First-principles data

Formula  Symmetry  Case  Method  Remark  Result
the reaction SiH3CH3* → CH3* + SiH3* on Si-terminated TiSi(210) (axes b < c < a)  -  -  r2SCAN+rVV10//rev-vdW-DF2  the same calculation in rev-vdW-DF2 missed its lab check  energy barrier for the surface reaction from the adsorbed initial state 1.21 eV; transition-state energy referenced to the vapour-phase reactant -0.02 eV
Rh(C2H5)F(ads) → RhF(ads) + C2H5(ads) on mixed-terminated (Al/Rh) RhAl(110)  -  -  harmonic transition-state theory on r2SCAN+rVV10//rev-vdW-DF2  the same calculation in rev-vdW-DF2 missed its lab check on barriers; further bonds break past the saddle  log10(kf/s⁻¹) at 200 °C 3.1; log10(kf/s⁻¹) at 300 °C 4.8; log10(kf/s⁻¹) at 400 °C 6.0; log10 of the backward rate constant in site⁻¹ s⁻¹ at 300 °C and unit coverages 11.0
low-density amorphous InGaZnO4 (4.75 g/cm³)  -  Zn atom (bonded to 4 O at 1.96 to 2.10 Å), defect-free, quenched sample 2  DFT-r2SCAN  such values missed their lab check; a learned potential made the glass  zinc-67 quadrupolar coupling C_Q -18.0 MHz; EFG tensor asymmetry 0.73
oxygen vacancy in amorphous In–Ga–Zn–O (In:Ga:Zn = 1:1:4)  -  mean over sites  DD-PBE0  a learned potential made the glass; not checked against measurements; in r2SCAN it would probably ionise first at most sites; a larger cell would probably lower r2SCAN's barrier at most sites  Ea,min (single vacancy hop, q = 0) 1.97 eV
the aqueous equilibrium [Co(H2O)6]³⁺ + HPO4²⁻ ⇌ [Co(HPO4)(H2O)5]⁺ + H2O  -  ligand, in any protonation state: phosphate  ωB97M-V/SMD//B3LYP-D4 with no outer waters  this method missed its lab check; the method's mean absolute error on like measurements is 8.1 log units  decadic logarithm of the complexation constant at 25 °C 26.3; standard molar Gibbs energy of reaction at 25 °C -150.2 kJ mol⁻¹
an adlayer of HCOO on Mo(111)  -  1.2 nm² cell  rev-vdW-DF2  the surface itself rearranges; at best metastable in rev-vdW-DF2; a forced packing, past saturation  adlayer energy of formation normalized per adsorbate, 13.3 adsorbates per nm², reference gases H2O, CH4 and H2 1.46 eV
TiO2 in its anatase form  -  (001) film at +0.5% biaxial strain, space group I41/amd  DFT (LDA)  not checked against measurements  strain energy E_strain relative to the zero-stress cell 1.6 meV per formula unit; average biaxial stress (+ tensile, − compressive) 1.5 GPa
Zn–Ir pair (neutral atoms, isolated)  -  lowest electronic state found, spin-unrestricted  scalar-relativistic r2SCAN  -  ⟨S²⟩ value at R = 1.4 Å 0.75; ⟨S²⟩ value at R = 1.5 Å 0.76; ⟨S²⟩ value at R = 1.6 Å 0.76; ⟨S²⟩ value at R = 1.8 Å 0.85; ⟨S²⟩ value at R = 2 Å 3.78; ⟨S²⟩ value at R = 2.2 Å 3.78
elementary step CH3C(CH2)(CH3)N* + * → CH3C(CH2)CH3* + N* on Mo3Si(110) with Si termination  -  -  r2SCAN+rVV10//rev-vdW-DF2  not checked against measurements  surface reaction energy ΔE, each adsorbate in its own cell 1.10 eV
α-cristobalite SiO2(101) surface with 4.9 single silanol groups per nm²  -  band of the bend of OH bonded to Si (mixed with the motion of the slab's own bonds; Si-O stretch of OH bonded to Si; 2 modes per cell) at the reacting site before the step O-H* + Ru(EtCp)(dmpd) → O-Ru(EtCp)* + Hdmpd (dmpd = 2,4-dimethylpentadienyl), 1.6 nm² cell  DFT-PBEsol  not checked against measurements  absolute IR intensity A per cell (E-field perpendicular to the surface) 11 km/mol
diamond cubic Si  Fd-3m  Fe on Si's site, net spin 3 μB at charge +1 and 4 μB at charge 0  DFT-HSE06  the spin is unsure; such energies were too low in their lab check  vertical luminescence energy for conduction-band electron capture, initial defect charge +1 0.96 eV; vertical electron photoionization energy of the defect in charge state 0 1.11 eV; vertical optical transition energy for hole ionization at q = +1 0.18 eV
monoclinic HfO2  No. 14  Ni_Hf center, charge +2, spin 1, about C1 symmetry, nucleus: O with 1 Ni at 2.01 Å and 3 Hf at 2.19 to 2.58 Å, 2.96 Å from the atom with the most spin  r2SCAN on HSE06 geometries  a lower, rearranged state exists  quadrupolar coupling constant χ of oxygen-17 -5.18 MHz; integrated spin magnetization in the atom's Voronoi volume 0.097 electrons
Ge–Br pair (neutral atoms, isolated)  -  lowest electronic state found, relative to the separate atoms  scalar-relativistic MP2  not checked against measurements  interatomic potential energy U(r) at r = 1.1 Å 80.31 eV; interatomic potential energy U(r) at r = 1.2 Å 52.04 eV; interatomic potential energy U(r) at r = 1.3 Å 33.21 eV; interatomic potential energy U(r) at r = 1.4 Å 20.50 eV; interatomic potential energy U(r) at r = 1.5 Å 11.92 eV; interatomic potential energy U(r) at r = 1.6 Å 6.165 eV
*H2O → *OH + *H over Rh(211)  -  -  rev-vdW-DF2  -  transition-state O–H bond length for the bond being broken 1.38 Å; modulus of the imaginary harmonic frequency of the transition structure on a rigid slab 1270 cm⁻¹; net Bader charge of the adsorbate at the transition state -0.27 e; ZPE correction to the forward barrier -0.23 eV
S-atom loss on electron ionization of gaseous WSCl (products: WCl⁺ + S + 2 e⁻)  -  -  B2GP-PLYP-D3(BJ)//ωB97X-D3(BJ)  not checked against measurements  thermodynamic threshold energy at 0 K 13.56 eV
Ar–V pair (neutral atoms, isolated)  -  lowest electronic state found, positive if the V end is positive  scalar-relativistic r2SCAN  -  dipole moment at a separation of 0.2 Å -3.02 D; dipole moment at a separation of 0.25 Å -1.91 D; dipole moment at a separation of 0.3 Å -3.14 D; dipole moment at a separation of 0.35 Å -2.20 D; dipole moment at a separation of 0.4 Å -0.24 D; dipole moment at a separation of 0.45 Å 3.02 D
Br⁻ formation from gaseous IrClBr3 by electron-induced ion-pair dissociation, leaving IrClBr2⁺  -  -  ωB97M-V//ωB97X-D3(BJ)  not checked against measurements; a ground state's spin is unsure  thermodynamic threshold energy at 0 K 7.82 eV
gaseous TaBr5  -  10 Pa in 100 Pa of N2  PBE0-D3(BJ)  not checked against measurements  equilibrium monomer fraction at 100 °C (log10, fraction of formula units) 0.0; equilibrium monomer fraction at 200 °C (log10, fraction of formula units) 0.0; equilibrium monomer fraction at 300 °C (log10, fraction of formula units) 0.0; equilibrium monomer fraction at 400 °C (log10, fraction of formula units) 0.0
a-GaZnO (Ga:Zn = 2:1)  -  O atom (bonded to 2 Ga and 2 Zn; to 2 Ga and 1 Zn without the defect; 3.72 Å from the defect) at interstitial H (charge +1; as a hydroxyl; nearest metals Zn at 2.3 Å, Ga at 2.4 Å, Zn at 2.6 Å, Zn at 2.8 Å and Ga at 3.1 Å)  DFT-r2SCAN  such values missed their lab check; a learned potential made the glass  ¹⁷O quadrupole coupling constant (C_Q) -4.03 MHz; EFG tensor asymmetry 0.50
near-interface Ga dangling bond with three As back-bonds at HfO2/GaAs(110)  -  0.9 Å into the GaAs from interface 2, the lower (110) face of GaAs against HfO2  DFT-HSE06  one site in one model; shallow levels aren't counted  equilibrium trap charge state with the Fermi level at Ev of GaAs 1 e; favored charge state under n-type-limit conditions, EF = EC of GaAs -1 e
an O vacancy in amorphous In-Ga oxide (In:Ga = 1:1)  -  180-atom sample no. 2  HISS + transition-state theory with r2SCAN prefactors  a learned potential made the glass; not checked against measurements; corrected for the glass's own relaxation  activation energy for defect diffusion (charge +2, 100–400 °C) 1.40 eV; log10 of the Arrhenius prefactor of the diffusivity in cm²/s for charge +2 between 100 and 400 °C -0.9
Ir(111) slab with a p(2×2) array of O adatoms in threefold fcc positions (¼ monolayer)  -  N atom (in C6H19N3Si; bonded to H, 2 C and Si) of reacted SiH(NMe2)3 (rearranged), coverage 0.98 per nm²  r2SCAN ΔSCF on r2SCAN+rVV10 geometries  not checked against measurements; other products may be lower  initial-state part of the N 1s shift (relative to N bonded to 2 C and Si in gaseous SiH(NMe2)3, after adding the adsorbate-free surface's work function) 4.90 eV
HfO2/SiO2 (La-doped) on Si(001)  -  Si atom (bonded to 4 O at 1.61 to 1.63 Å; 2.2 Å into the amorphous SiO2 from the SiO2/HfO2 interface nearest the channel's upper face) in a stack  DFT-HSE06  one small model of the interface  ground-state Si partial charge from intrinsic atomic orbitals 1.77 e
amorphous Al2O3 with 7.2 OH groups/nm²  -  Cl atom (bonded to In; Cl-In 2.45 Å) of intact adsorbed InCl3, coverage 0.90 per nm²  HSE06 ΔSCF on r2SCAN+rVV10 geometries  its lab check passed, but had no case like this; one small patch, and a learned potential made the glass; the surface is metastable, as it has a lower form; a bond of the surface opens  BE(Cl 2p3/2) relative to E_vac of the surface prior to adsorption (single-line experimental calibration) 203.30 eV
the reactant complex of the gas-phase reaction Ru(chd)(CO)2 + Si(OH)3(Si(OH)3) → Ru(Si(OH)3)2(chd)(CO)2  -  singlet; second reactant: a molecular model of an oxygen vacancy, which is an Si-Si bond; surface modeled: silica; chd: 1,3-cyclohexadiene  ωB97X-D3(BJ)  -  entropy relative to the separated reactants at 298 K and 1 bar -204.8 J/(mol K); length of the extra ruthenium-oxygen bond connecting the two reaction partners 2.30 Å; Mayer bond order of the additional Ru–O bond between the two reactants 0.21; Hirshfeld charge of the first reactant fragment -0.07 e
La-substituted Pbca Hf0.5Zr0.5O2 (antipolar orthorhombic), La/(all cations) = 6.25%, compensating O vacancy site fraction = 1.56%  -  clamped to the polar phase's (001) plane at -2% biaxial strain, in its own lowest orientation, one quasi-random Hf15Zr15La2O63 cell  r2SCAN+rVV10  -  volume per cation 33.91 Å^3; average in-plane stress (positive = tensile, negative = compressive) -0.1 GPa
third intermediate in the aqueous cleavage of the Si-N bond of Si(CH3)(NH2)2-NHSiH3 (a cluster model of SiCN) by HF with H3O⁺  -  3 further explicit waters, etchant at 1 mol/L, its parts already together, associative path; at this point: adduct  B3LYP-D4/C-PCM  -  Si(central)–N(leaving) bond length 2.004 Å; interatomic distance between Si and F in the new bond 1.654 Å; bond angle between the newly attached and departing groups 86 deg
monoclinic (P21/c) ZrO2 with Ti on 25% of the cation sites  -  stress-free, one quasi-random Zr24Ti8O64 cell  r2SCAN+rVV10  -  average low-frequency dielectric constant at constant strain 24.5; smallest eigenvalue of the static εr tensor at zero strain change 18.0; intermediate principal value of the clamped static dielectric tensor 25.1; largest principal static dielectric constant at fixed strain 30.3
freestanding Hf0.5Zr0.5O2 membrane with (100) faces and 6 cation layers, derived from the polar oIII polymorph (Pca2_1)  -  polar axis c, Hf and Zr in alternate planes, 1×2 cell, bare, doped with 1 Ge for Hf per 51 Å² cell, dopants in the middle layers  r2SCAN+rVV10  not checked against measurements; includes the doped film's leaving its phase; the k-mesh can miss a band edge  ionisation energy (face with the higher vacuum level before doping) 7.63 eV; ionisation energy (face with the lower vacuum level before doping) 7.56 eV; electron affinity (face with the higher vacuum level before doping) 3.52 eV; electron affinity (face with the lower vacuum level before doping) 3.45 eV; computed band-gap energy (counting any surface states) 4.11 eV
CH3C(CH)O* ⟶ CH3C(C)O* + H* at the Si-terminated (011) facet of RhSi (MnP structure type, lattice constants b < a < c)  -  -  optB88-vdW//rev-vdW-DF2  not checked against measurements  surface reaction energy ΔE, each adsorbate in its own cell 0.81 eV
ZB GaAs  -  H_i center, charge +1, no free-carrier scattering, 1e20 defects/cm³  r2SCAN + T-matrix and Boltzmann transport  this method missed its lab check on dopants that give free carriers; the defect's scattering is probably a little low; rough, as an atom is too loosely held to be harmonic  lattice thermal conductivity (LTC) at T = 200 K 38.2 W/m·K; lattice thermal conductivity (LTC) at T = 400 K 21.2 W/m·K; lattice thermal conductivity (LTC) at T = 600 K 14.5 W/m·K
interstitial H near the interface of SiO2 on Si(110)  -  7.5 Å into the Si from interface 2, bonded to 2 Si at charge +1, bonded to 1 Si at charge -1  DFT-HSE06  one site in one model  total spin magnetic moment (q = +1) 0.00 μ_B; shortest bond length of the H atom, to Si, charge state +1 1.591 Å; IAO atomic charge of H for the defect in charge state +1 -0.12 e